Simulation summary

strontium palladium phosphide (SrPd₂P₄) in I4/mmm, (100) facet, 10.3 Å film; DFT-r2SCAN; work function 4.5 eV
intermetallic PdCuAl₂(110) in Fm-3m, 12.7 Å film; DFT-PBEsol; work function 4.8 eV
Ti₆C₅O(010) in C2/m, 4.5 Å film; DFT-HSE06; work function 4.1 eV
magnesium platinum silicide (MgPt₂Si₂) in C2/m, (010) facet, 3.4 Å film; WC; work function 4.7 eV
intermetallic CaLaYAg(110) in P4mm, 7.7 Å film; GAM; work function 2.8 eV
intermetallic TaPd₆Cu₅, (010) surface slab, about 12 Å thick ({110} on the underlying tetragonal axes), with Au for the outermost Cu; HISS; work function 4.9 eV
samarium scandium silicide (SmScSi) in I4/mmm, (001) facet, 7.8 Å film; DFT-HSE06; work function 2.3 eV
intermetallic Fe₂IrAl₃(110) in P4/mmm, 4.1 Å film; mBEEF; work function 4.6 eV
chromium molybdenum arsenide (CrMoAs₂) in Pmc2₁, (110) facet, 14.5 Å film; DFT-PBEsol (remark: doubtful); work function 4.9 eV
intermetallic AuCu₂Zn, (110) surface slab, about 9 Å thick ({101} on the underlying tetragonal axes), with Cd for the outermost Au; DFT-HSE06 (remark: doubtful); work function 4.5 eV
CaLa2Zn in Immm, (001) surface, 18.4 Å film; N12; work function 2.3 eV
intermetallic Ti₄FeRh(110) in P4/mmm, 6.4 Å film; DFT-r2SCAN; work function 4.1 eV